DFT results

## gas-phase reaction between NiCl2 and SiH2 yielding the insertion product Ni(SiH2Cl)Cl
PW6B95-D3(BJ)//ωB97X-D3(BJ) results
remark: the same calculation in ωB97M-V missed its lab check on transition metals' reaction enthalpies; a species has a lower, rearranged form; the bond is only partly broken in the product
enthalpy of reaction at 298 K: -226.5 kJ/mol

## the gas-phase reaction cyclo[C(O)CH2CHCHCHCHCHCH] → cyclo[C(O)CHCHCHCHCHCHCH] + H
rev-vdW-DF2//PBE0-D3(BJ) results
remark: a species has a lower, rearranged form
reaction enthalpy at 298 K: 350.2 kJ/mol

## gas-phase reaction Al(C2H5)Br2 → AlHBr2 + C2H4
optB88-vdW//PBE0-D3(BJ) results
remark: the same calculation in ωB97M-V missed its lab check
reaction enthalpy at 298 K: 120.4 kJ/mol

## gas-phase reaction Ru(tmm)(CO)2 + SiH3NHSiH3 → RuH(N(SiH3)2)(tmm)(CO)2, second reactant: a molecular model of an imide bridge; surface modeled: silicon nitride; tmm: trimethylenemethane
PW6B95-D3(BJ)//ωB97X-D3(BJ) results
remark: not checked against measurements; the pair has a much lower bound form, so the molecule may stay on the site instead; a species has a lower, rearranged form; a species is a high-lying triplet, not what would really form
enthalpy of reaction at 298 K: 165.6 kJ/mol

## gas-phase reaction SiHMe3 → SiMe2 + CH4
CCSD(T)//PBE0-D3(BJ) results
reaction enthalpy at 298 K: 218.8 kJ/mol

## the gas-phase protolysis Ru(EtCp)(dmpd) + CH3OH → Ru(CH3O)(EtCp) + Hdmpd, Hdmpd: 2,4-dimethyl-1,3-pentadiene, dmpd: 2,4-dimethylpentadienyl
ωB97M-V//ωB97X-D3(BJ) results
remark: this method missed its lab check on transition metals' reaction enthalpies
enthalpy of reaction at 298 K: 172.2 kJ/mol
reaction free energy ΔG at 100 °C and 1 bar: 147.8 kJ/mol
reaction free energy ΔG at 200 °C and 1 bar: 142.1 kJ/mol
reaction free energy ΔG at 300 °C and 1 bar: 136.6 kJ/mol
reaction free energy ΔG at 400 °C and 1 bar: 131.2 kJ/mol

## gas-phase reaction Al(CH2CHCH2)(CH3)2 → Al(CH3) + CH3CH2CHCH2
ωB97M(2)//PBE0-D3(BJ) results
remark: not checked against measurements
reaction enthalpy at 298 K: 155.2 kJ/mol

## gas-phase reaction SiI3N(C(CH3)(NCH(CH3)2))(CH(CH3)2) → SiI3N(C(CH3)(NCH(CH3)2))(CHCH3) + CH3
RPBE//PBE0-D3(BJ) results
remark: not checked against measurements
reaction enthalpy at 298 K: 259.7 kJ/mol

## the gas-phase protolysis NbF5 + (CH3)3CNH2 → Nb((CH3)3CNH)F4 + HF
PW6B95-D3(BJ)//ωB97X-D3(BJ) results
remark: the same calculation in ωB97M-V missed its lab check on transition metals' reaction enthalpies
enthalpy of reaction at 298 K: 42.6 kJ/mol

## gas-phase reaction Sb(OiPr)3 + H2O → Sb(OH)(OiPr)2 + iPrOH
ωB97M(2)//PBE0-D3(BJ) results
remark: not checked against measurements
reaction enthalpy at 298 K: 4.3 kJ/mol

## gas-phase reaction HfCp2Cl2 + SiF(OH)(OSiH3)2 → Hf(OSiF(OSiH3)2)CpCl2 + CpH, second reactant: a molecular model of a silanol beside a fluoride; surface modeled: silica
ωB97M-V//ωB97X-D3(BJ) results
remark: not checked against measurements
enthalpy of reaction at 298 K: -21.3 kJ/mol
reaction free energy ΔG at 100 °C and 1 bar: -18.6 kJ/mol
reaction free energy ΔG at 200 °C and 1 bar: -16.8 kJ/mol
reaction free energy ΔG at 300 °C and 1 bar: -14.7 kJ/mol
reaction free energy ΔG at 400 °C and 1 bar: -12.4 kJ/mol

## the gas-phase reaction NiF2 + SiH4 → NiHF + SiH3F
ωB97M(2)//PBE0-D3(BJ) results
remark: not checked against measurements
reaction enthalpy at 298 K: -17.3 kJ/mol

## gas-phase reaction Rh(EtCp)(chd) → Rh(cyclo[CH2CHCHCHCHCH]) + EtCpH, EtCpH: 1-ethylcyclopentadiene, chd: 1,3-cyclohexadiene
CCSD(T)//PBE0-D3(BJ) results
remark: not checked against measurements; a ground state's spin is unsure
reaction enthalpy at 298 K: 369.0 kJ/mol

## the gas-phase reaction PH2(OEt) → PH2(OH) + C2H4
ωB97M(2)//PBE0-D3(BJ) results
remark: not checked against measurements
reaction enthalpy at 298 K: 74.4 kJ/mol

## gas-phase reaction SiCl3N(C(CH3)(NCH(CH3)2))(CH(CH3)2) → SiCl3N(C(CH3)(NCH(CH3)2))(CHCH3) + CH3
optB88-vdW//PBE0-D3(BJ) results
remark: not checked against measurements
reaction enthalpy at 298 K: 291.9 kJ/mol

## gas-phase reaction BCl3 → BCl2 + Cl
CCSD(T)//PBE0-D3(BJ) results
remark: not checked against measurements
reaction enthalpy at 298 K: 488.1 kJ/mol

## gas-phase reaction MoO2Br2 + Si(O)(OSiH3)2 → MoO2(OSiBr(OSiH3)2)Br, second reactant: a molecular model of a silanone, which is an Si=O; surface modeled: silica
r2SCAN-D4//ωB97X-D3(BJ) results
remark: not checked against measurements
enthalpy of reaction at 298 K: -265.5 kJ/mol

## gas-phase reaction CH3 → CH2 + H
CCSD(T)//PBE0-D3(BJ) results
reaction enthalpy at 298 K: 460.4 kJ/mol

## gas-phase reaction Ti(CH3)2Cp2 → Ti(CH3)Cp2 + CH3
r2SCAN-D4//PBE0-D3(BJ) results
reaction enthalpy at 298 K: 171.1 kJ/mol

## gas-phase reaction Si2Cl6 + HF → SiFCl3 + SiHCl3
PBE0-D3(BJ) results
remark: not checked against measurements
reaction enthalpy at 298 K: -120.0 kJ/mol
ΔS of reaction at T = 298 K and p = 1 bar: 26 J/(mol K)

## gas-phase reaction ZrCp(NMe2)3 + NH3 → Zr(NH2)(NMe2)3 + CpH
CCSD(T)//PBE0-D3(BJ) results
remark: not checked against measurements
reaction enthalpy at 298 K: 98.1 kJ/mol

## the gas-phase reaction Al(C2H5)2(MeCp) → Al(C2H5)(MeCp)(CH2) + CH3
RPBE//PBE0-D3(BJ) results
remark: not checked against measurements
reaction enthalpy at 298 K: 305.9 kJ/mol

## gas-phase reaction Si(CH3)3(OCH(CH2N(CH3)2)(CH3)) → Si(CH3)3(OC(CH2)(CH3)) + HN(CH3)2
rev-vdW-DF2//PBE0-D3(BJ) results
remark: not checked against measurements
reaction enthalpy at 298 K: 56.3 kJ/mol

## exchange reaction ZrF4(g) + Si2H6(g) → ZrHF3(g) + SiH3SiH2F(g)
PW6B95-D3(BJ)//ωB97X-D3(BJ) results
remark: not checked against measurements
enthalpy of reaction at 298 K: 103.7 kJ/mol

## vapor-phase ligand-transfer reaction Ir(acac)(CO)2 + SiH2Cl2 → IrH(CO)2 + SiHCl2OC(CH3)(CHC(CH3)(O)), acac: acetylacetonate
PBE0-D3(BJ)//ωB97X-D3(BJ) results
remark: not checked against measurements
enthalpy of reaction at 298 K: 112.4 kJ/mol

## gas-phase reaction WO2Cl2 + SiH4 → WO2HCl + SiH3Cl
ωB97M(2)//PBE0-D3(BJ) results
remark: not checked against measurements
reaction enthalpy at 298 K: 44.4 kJ/mol

## exchange reaction Al(CH3)3(g) + BH3(g) → AlH(CH3)2(g) + BH2CH3(g)
PW6B95-D3(BJ)//ωB97X-D3(BJ) results
remark: not checked against measurements
enthalpy of reaction at 298 K: -13.9 kJ/mol

## exchange reaction IrCl(CO)3(g) + AlH(CH3)2(g) → IrH(CO)3(g) + Al(CH3)2Cl(g)
PBE0-D3(BJ)//ωB97X-D3(BJ) results
remark: not checked against measurements
enthalpy of reaction at 298 K: -105.1 kJ/mol

## the gas-phase reaction As(nPr)3 → AsH(nPr)2 + propene
ωB97M-V//PBE0-D3(BJ) results
remark: not checked against measurements
reaction enthalpy at 298 K: 97.7 kJ/mol
ΔGr at 298 K and 1 bar: 43 kJ/mol
ΔGr at 500 K and 1 bar: 3 kJ/mol
ΔGr at 700 K and 1 bar: -37 kJ/mol

## the gas-phase reaction AlH2(Me-amd) → AlH2(CH3NC(CH3)NCH2) + H, Me-amd: N,N'-dimethylacetamidinate
RPBE//PBE0-D3(BJ) results
remark: not checked against measurements
reaction enthalpy at 298 K: 331.9 kJ/mol

## Ga(CH3)3 + H2O2 → Ga(CH3)2(OOH) + CH4 (gas-phase protonolysis)
PW6B95-D3(BJ)//ωB97X-D3(BJ) results
enthalpy of reaction at 298 K: -97.8 kJ/mol

## gas-phase reaction Ru(EtCp)2 → Ru(cyclo[C(CH2)CHCHCHCH])(EtCp) + CH3
optB88-vdW//PBE0-D3(BJ) results
remark: not checked against measurements
reaction enthalpy at 298 K: 312.4 kJ/mol